According to BLYP, the (11-20) surface of Pb2CdSeTe2 (space group P3m1) (8.7 Å film) (remark: doubtful: it includes the strain energy of another functional's geometry) has a surface energy of -0.06 J/m².

At the EAM (force field) level, a (001)-oriented Cu5Ni6Ta surface (space group P2/m) (film 18.4 angstroms in thickness) shows a surface energy of 1.43 J/m².

According to r2SCAN, a (11-20)-oriented Ga2MnMo3C2 surface (space group P3m1) (film 6.0 angstroms in thickness) has a surface energy of 2.19 J/m².

According to LDA, a (010)-oriented Si5CGe4 surface (space group Cm) (film 5.6 angstroms in thickness) (remark: doubtful: it includes the strain energy of another functional's geometry) has a surface energy of 1.31 J/m².

At the MACE-MPA-0 (machine-learned potential) level, the (110) surface of HfRuCoAl (space group F-43m) (4.3 Å film) shows a surface energy of 1.96 J/m².

At the MS-PBEl level, a (100)-oriented AlCoTi surface (space group Cmcm) (film 7.7 angstroms in thickness) (remark: doubtful: it includes the strain energy of another functional's geometry) shows a surface energy of 2.18 J/m².

At the HSEsol level, the (110) surface of Au4Si (space group I-42m) (15.9 Å film) (remark: doubtful: it includes the strain energy of another functional's geometry) shows a surface energy of 1.05 J/m².

At the GAM level, a (100)-oriented SnPb4Se5 surface (space group Immm) (film 6.4 angstroms in thickness) (remark: doubtful: it includes the strain energy of another functional's geometry) shows a surface energy of 0.41 J/m².

According to PBEsol, a (11-20)-oriented Pd2SrBaP2 surface (space group P-3m1) (film 6.2 angstroms in thickness) has a surface energy of 1.05 J/m².

According to PBEsol, a (100)-oriented InSrP surface (space group Pnma) (film 11.1 angstroms in thickness) has a surface energy of 0.82 J/m².

At the PBEsol level, a (001)-oriented ZnAuPd3 surface (space group C2/c) (film 9.0 angstroms in thickness) shows a surface energy of 1.40 J/m².

At the r2SCAN level, a (110)-oriented ZnAuZr2 surface (space group P4/mmm) (film 6.6 angstroms in thickness) shows a surface energy of 1.56 J/m².

According to LAK, a (110)-oriented NbN surface (space group I41md) (film 6.1 angstroms in thickness) (remark: doubtful: it includes the strain energy of another functional's geometry) has a surface energy of 2.61 J/m².

According to SevenNet-l3i5 (machine-learned potential), a (100)-oriented Pb2CsF5 surface (space group I4/mmm) (film 9.4 angstroms in thickness) (remark: doubtful: the cells may differ in a second way, such as a distortion that only some of them made, so their differences needn't come from the stated change) has a surface energy of 0.12 J/m².

At the HISS+SOC level, the (100) surface of LaNiGa3 (space group I-4m2) (4.2 Å film) (remark: doubtful: it includes the strain energy of another functional's geometry) shows a surface energy of 1.19 J/m².

According to HSE06, a (010)-oriented Nb2ScB4 surface (space group Immm) (film 8.4 angstroms in thickness) (remark: doubtful: it includes the strain energy of another functional's geometry) has a surface energy of 4.08 J/m².

At the MACE-MPA-0 (machine-learned potential) level, a (11-20)-oriented rhombohedral KO3I surface (film 12.3 angstroms in thickness) shows a surface energy of 0.15 J/m².

At the HSE06 level, a (11-20)-oriented ZnSrO2 surface (space group R-3m) (film 3.8 angstroms in thickness) shows a surface energy of 0.42 J/m².

According to PBEsol, a (10-11)-oriented Co7Ta6 surface (space group R-3m) (film 12.3 angstroms in thickness) has a surface energy of 3.36 J/m².

At the SevenNet-0 (machine-learned potential) level, a (010)-oriented Sn5BaTe6 surface (space group C2/m) (film 20.4 angstroms in thickness) shows a surface energy of 0.23 J/m².

At the PET-OMAD-S (machine-learned potential) level, the (0001) surface of MgPt3Ga3 (space group R-3) (11.5 Å film) shows a surface energy of 1.09 J/m².

At the r2SCAN level, the (100) surface of ZrMoSi (space group Pnma) (13.9 Å film) shows a surface energy of 3.00 J/m².

At the TM level, a (100)-oriented PtSrAs surface (space group I41md) (film 12.8 angstroms in thickness) (remark: doubtful: it includes the strain energy of another functional's geometry) shows a surface energy of 1.10 J/m².

According to SevenNet-l3i5 (machine-learned potential), a (100)-oriented PdHf2Si2 surface (space group C2/m) (film 13.4 angstroms in thickness) has a surface energy of 1.75 J/m².

At the MACE-MPA-0 (machine-learned potential) level, the (100) surface of V2GeO6 (space group C2/m) (13.8 Å film) shows a surface energy of 0.50 J/m².

According to r2SCAN+rVV10, a (110)-oriented RuNb2Ta2 surface (space group I4/mmm) (film 6.8 angstroms in thickness) has a surface energy of 2.91 J/m².

According to HSE06, a (11-20)-oriented Co7Fe surface (space group P-6m2) (film 6.1 angstroms in thickness) (remark: doubtful: it includes the strain energy of another functional's geometry) has a surface energy of 1.42 J/m².

At the PBEsol level, a (101)-oriented ZnSe surface (space group P42/mnm) (film 10.4 angstroms in thickness) shows a surface energy of 0.41 J/m². As measured, ZnSe (F-43m) has a surface energy of 0.6 J/m² ((110) face, fracture energy, fracture experiments).

According to PBEsol, a (10-10)-oriented Sn6PdBa2 surface (space group P-3m1) (film 5.9 angstroms in thickness) has a surface energy of 0.48 J/m².

At the MACE-MPA-0 (machine-learned potential) level, a (11-20)-oriented RuO3 surface (space group P6322) (film 11.8 angstroms in thickness) shows a surface energy of -0.01 J/m².

According to r2SCAN, a (110)-oriented ZnAg2F5 surface (space group Cmcm) (film 8.0 angstroms in thickness) has a surface energy of 0.27 J/m².

At the r2SCAN level, a (11-20)-oriented TaSi2C3 surface (space group P3m1) (film 7.0 angstroms in thickness) shows a surface energy of 1.26 J/m².